DFT results

r2SCAN on r2SCAN+rVV10 geometries run on Ta₃N₅ glass, one He atom (remark: not checked against measurements; a learned potential made the glass; in some cells counted from a lower form of the glass) finished: E_sol (most stable site, vs. free gas, < 0 if bound, median of 5 cells) = 0.29 eV
DFT-PBEsol run on F monomer on W(211) (remark: the same calculation in r2SCAN+rVV10 missed its lab check on barriers) finished: Ea for hopping along the fast-diffusion direction = 0.310 eV, Ea for hopping along the second-fastest diffusion direction = 1.457 eV
PBEsol with a finer k-mesh on r2SCAN+rVV10 geometries run on ferroelectric o-phase (Pca21) Hf₀.₅Zr₀.₅O₂ (001) layer between two grounded W (110) contacts, 8 cation planes thick, ordered alloy, epitaxially strained bcc W, ideally abrupt interfaces, single polar domain, polarization with cubic fluorite as zero, directed toward the top, extra H atom between bottom-counted cation planes 4 and 5, one per 79 Å², neutral (remark: not checked against measurements) finished: ΔEf(added H), H₂ reference at 0 K, uncorrected = 0.83 eV
DFT-HSE06 run on ordered Ga₀.₅Al₀.₅Sb (#115), Pd atom occupying a Ga lattice site, alloy with ordered site occupancies (remark: spin-orbit coupling matters here, and is left out; may be too deep; less sure for a partly filled d or f shell; a charge may not be stable; a lower state may be missing) finished: trap level Et − Ev (-1/-2) = 0.81 eV, trap depth Ec − Et (-1/-2) = 0.28 eV
rev-vdW-DF2 run on Al-terminated RuAl(100) surface with one Al atom at 5.8 Å depth replaced by Ir (remark: this method missed its lab check on pure metals) finished: substitution energy E_sub (Ir on the Al site, elemental solid reference states) = 2.18 eV
DFT-r2SCAN run on Ni2Al3 (P-3m1), free-standing 1 nm thick (11-20) film, 5 atomic layers, 300 K, current along [0001], by projection on atomic spheres finished: ballistic conductance projected onto layer 1 from the top (Al + Ni), normalized to the total = 23.7 %, ballistic conductance projected onto layer 2 from the top (Al + Ni), normalized to the total = 18.8 %, ballistic conductance projected onto layer 3 from the top (Al + Ni), normalized to the total = 15.0 %
DFT-PBEsol run on β-Si₃N₄(0001) with 6.0 NH₂/nm² and 6.0 NH/nm², band of the bend of NH bonded to Ru and Si (mixed with the bend of CH bonded to two C and Ru; the higher in wavenumber of 2 such; one mode per cell) at the reacting site after the step N-H* + RuCp2 → N-Ru(C5H5)* + CpH, A_cell = 1.5 nm² (remark: not checked against measurements; the product may have lower forms) finished: infrared intensity per cell for polarization perpendicular to the surface = 34 km/mol
RPBE run on diffusion of tin in bulk iridium (remark: the same calculation in r2SCAN missed its lab check) finished: migration barrier of the Sn_Ir–V_Ir complex = 2.50 eV
DFT-HSE06 run on 3C-silicon carbide, Au atom occupying a Si lattice site, total spin moment of 3 μB in the 0 charge state and 2 μB in the -1 charge state (remark: the spin is unsure; from an extrapolated curve; such barriers missed their lab check, and real ones can be far lower) finished: Eb,n (classical, CC diagram, q = 0 before capture) = 0.14 eV
HISS run on gallium arsenide, Ru interstitial defect, total spin moment of 1 μB in the +1 charge state and 2 μB in the 0 charge state (remark: from an extrapolated curve; such barriers missed their lab check, and real ones can be far lower) finished: classical barrier to hole trapping by the defect in charge state 0, from configuration-coordinate curves = 0.30 eV
DFT-HSE06 run on HfZrO4 (P21), Na on Zr's site, an ordered alloy, with the pure elements as reservoirs (remark: a hybrid suits this metal reservoir poorly; not checked against measurements) finished: energy of formation for net charge +1 with the electron chemical potential at the VBM = 10.20 eV
DFT-r2SCAN run on diffusion of the pair of substitutional W and a vacancy on Ni sites along the Σ5 (310)[001] symmetric tilt grain boundary in CsCl-type NiAl (remark: not checked against measurements) finished: segregation energy referenced to the identical defect in bulk NiAl (negative values favor segregation) = -1.32 eV
r2SCAN+rVV10 with HSE06 band edges run on ordered Mg₀.₅Zn₀.₅Se (#115), Pd interstitial defect, alloy with ordered site occupancies (remark: a lower state may be missing; a further charge may be stable) finished: highest thermodynamically stable charge state = 2 e, lower limit of the stable charge states = 0.00 e
RPBE ΔSCF on r2SCAN+rVV10 geometries run on bare CoSi2(111), ending in a Si-Co-Si trilayer, I atom (in I2Si; bonded to Si) of reacted SiI4 (split into I2Si (on Co and Si) and 2 × I (on Co and Si)), coverage 0.91 per nm² (remark: not checked against measurements; other products may be lower) finished: I 3d5/2 BE shift (after adding the work function of the surface without adsorbates, reference: I attached to Si in SiI₄ vapor) = -1.59 eV
DFT-r2SCAN run on hafnium carbide (#225), Nbᵢ diffusion (remark: not checked against measurements) finished: migration energy for three-dimensional diffusion = 1.54 eV, solution energy at the highest saddle point, relative to bulk Nb = 11.20 eV
rev-vdW-DF2 run on solid Os(C14H15)(C5Me5) (C14H15 has SMILES Cc1c2c(c(C)[c-]3cccc13)CCC2), molecular crystal, P1̄ symmetry, primitive-cell Z = 2, hypothetical structure with the Ru analogue as template (remark: this method missed its lab check on differences between like compounds; probably too high, as the crystal has no thermal expansion or disorder) finished: molar sublimation entropy Δ_subS_m(298 K, 1 bar) = 241 J/(mol K)
rev-vdW-DF2 run on one Zn atom adsorbed on Si(111) with each topmost Si atom capped by a single Cl (remark: the same calculation in r2SCAN+rVV10 missed its lab check on barriers; a barrier under about 0.01 eV isn't resolved) finished: Ea for hopping along the fast-diffusion direction = 0.007 eV
harmonic transition-state theory on r2SCAN+rVV10//rev-vdW-DF2 run on the reaction CCHCH2CHCCHCH2CO* → CCHCH2CHCCHCHCO* + H* on Pt(111) (remark: the same calculation in rev-vdW-DF2 missed its lab check on barriers) finished: log10 of the rate constant of the forward reaction in s⁻¹ at 200 °C = 5.6, log10 of the rate constant of the forward reaction in s⁻¹ at 300 °C = 6.9, log10 of the rate constant of the forward reaction in s⁻¹ at 400 °C = 7.8, log10 of the site-normalized backward rate constant in s⁻¹ at unit coverages, 300 °C = 3.2
r2SCAN + T-matrix and Boltzmann transport run on aluminum nitride, Ir atom occupying an Al lattice site, defect conc. 1E20/cm3, q = -1, 3 unpaired e⁻, directional avg., excl. free-carrier scattering (remark: this method missed its lab check on dopants that give free carriers; the defect's scattering is probably a little low; leaves out scattering by the defect's spin or reorientation) finished: LTC at 300 K with a 20 nm boundary MFP = 28.3 W/m·K, LTC at 300 K with a 100 nm boundary MFP = 58.2 W/m·K, LTC at 300 K with a 1000 nm boundary MFP = 88.1 W/m·K
rev-vdW-DF2 run on decomposition of MoOCl₄* to MoCl₄* + O* over silicon-terminated Mo₃Si(110) with preadsorbed chlorine (7.4 atoms/nm²), lateral cell area: 1.35 nm² (remark: this method missed its lab check on clean surfaces' barriers; the layer rearranges into a higher form than its reference, and a lower one may exist; it binds differently on the clean surface) finished: TS energy shift, covered minus clean surface, gas-referenced = 3.11 eV
r2SCAN-D4//ωB97X-D3(BJ) run on gas-phase dissociative electron attachment e⁻ + InCl2(hfac) → InCl(hfac) + Cl⁻, hfac: hexafluoroacetylacetonato (remark: not checked against measurements) finished: thermodynamic threshold energy at 0 K = 0.22 eV
rev-vdW-DF2 run on SiO₂ (amorphous, surface OH: 4.1 nm⁻²), band of the O-H stretch of weakly hydrogen-bonded OH bonded to Si (one mode per cell) at the reacting site after the step O-H* + SiH3(NiPr2) → O-SiH3* + HNiPr2, A_cell = 1.5 nm² (remark: one small patch, and a learned potential made the glass; the product may have lower forms) finished: average length of the stretching bonds = 0.976 angstrom
HSE06 on r2SCAN geometries run on amorphous In-Ga oxide (In:Ga = 1:2), Ga atom (bonded to 4 O at 1.81 to 1.84 Å), defect-free, quenched sample 8 (remark: such values missed their lab check; a learned potential made the glass) finished: ⁷¹Ga C_Q = -10.4 MHz
rev-vdW-DF2 run on dissociation of SiHCl₃* into SiHCl₂* and Cl* on the Si-terminated (112) surface of tetragonal MoSi₂ precovered with 8.1 Cl atoms/nm², lateral cell area: 1.24 nm² (remark: this method missed its lab check on clean surfaces' barriers; the layer has a lower arrangement that the search missed; the surface itself rearranges; the layer rearranges into a higher form than its reference, and a lower one may exist; may include a further rebuilding of the surface) finished: Ea,app (from the gas-phase reactant) = 2.33 eV
PBEsol on HSE06 geometries run on gallium nitride, Au interstitial defect, q = 0, S = 1/2, approximately C1 symmetry finished: total gold spin population = 0.01 electrons, total gallium spin population = 0.49 electrons, total nitrogen spin population = 0.50 electrons
PBEsol on HSE06 geometries run on alpha-alumina, Ca atom occupying an Al lattice site adjacent to a C atom occupying an Al lattice site, q = -1, S = 1/2, approximately C1 symmetry finished: total aluminum spin population = 0.04 electrons, total carbon spin population = 0.65 electrons, total calcium spin population = 0.00 electrons, total oxygen spin population = 0.30 electrons
harmonic transition-state theory on optB88-vdW//rev-vdW-DF2 run on CH₂C(CH₂)NH₂* → CH₂C(CH₂)NH* + H* on Al/Cu-terminated η2-CuAl(001) (axes b < c < a) (remark: the same calculation in rev-vdW-DF2 missed its lab check on barriers) finished: log10 of the rate constant of the forward reaction in s⁻¹ at 200 °C = 2.6, log10 of the rate constant of the forward reaction in s⁻¹ at 300 °C = 4.3, log10 of the rate constant of the forward reaction in s⁻¹ at 400 °C = 5.6, log10 of the site-normalized backward rate constant in s⁻¹ at unit coverages, 300 °C = -0.7
r2SCAN+rVV10 on rev-vdW-DF2 geometries run on adsorbate-free θ-phase TaN(0001) with Ta as the top layer, ordered monolayer of the carboxylic acid C5H10O2 (R-COOH → RCOO* + ½ H2, R = butyl) (remark: not checked against measurements; the uncoated surface has a lower, rebuilt form; a small difference, which magnifies errors; at one density or more, a carboxylate has bent over, and binds through its carbon too) finished: differential reaction energy per molecule from 3.84 to 4.48 molecules/nm² (negative = favorable) = -2.2 eV, differential reaction energy per molecule from 4.48 to 5.38 molecules/nm² (negative = favorable) = -0.9 eV
DFT-HSE06 run on m-zirconia, Ge atom occupying a Zr lattice site adjacent to a C atom occupying an O lattice site, charge -1, spin 1/2, on the O site with 4 Zr at a mean 2.21 Å, about C1 symmetry, nucleus: Zr with 6 O at 2.05 to 2.30 Å and 1 C at 2.37 Å, 2.37 Å from the atom with the most spin (remark: this charge is never the stable one; the isotropic part is numerically unsure by about 3 MHz; the isotropic part lacks core polarization) finished: ⁹¹Zr principal hyperfine coupling constant of smallest magnitude = -51.0 MHz, A(⁹¹Zr) principal value (middle in magnitude) = -52.7 MHz, zirconium-91 principal hyperfine coupling (largest in magnitude) = -89.6 MHz
RPBE//rev-vdW-DF2 run on elementary step CH₂CHCH₂* + * → CH₂CHCH* + H* on Rh(100) (remark: not checked against measurements) finished: reaction energy at infinite separation of the adsorbed species = 0.02 eV
PBEsol ΔSCF on r2SCAN+rVV10 geometries run on Ru(0001), with a quarter layer of O in hcp hollows (2×2), N atom (bonded to 2 C and Hf, and to Ru of the surface) of intact adsorbed HfCp(NMe2)3, coverage 0.99 per nm² (remark: not checked against measurements) finished: core-level N 1s binding-energy shift (relative to N bonded to 2 C and Hf in gaseous HfCp(NMe2)3, a mean over 3 such atoms, after adding the adsorbate-free surface's work function) = 0.45 eV
HSE06 on r2SCAN geometries run on amorphous mixed oxide of indium, gallium and zinc in the atomic proportions 1:2:1, O atom (neighbours Ga at 1.81 Å (which has 4 O), Ga at 1.86 Å (4 O), In at 2.25 Å (4 O); 2.67 Å from the defect) at an O vacancy holding one H (charge -1; as H on metal; the missing O was bonded to 1 In, 1 Ga and 1 Zn; nearest metals Zn at 1.7 Å, Ga at 1.9 Å, In at 2.6 Å, Ga at 3.0 Å and Ga at 3.4 Å) (remark: such values missed their lab check; a learned potential made the glass; it may ionize in a larger cell; metals trap two of the electrons, and in HSE06 such forms are almost never as stable as charge +1) finished: NQCC C_Q for ¹⁷O = 5.83 MHz, asymmetry parameter η of the electric field gradient tensor = 0.59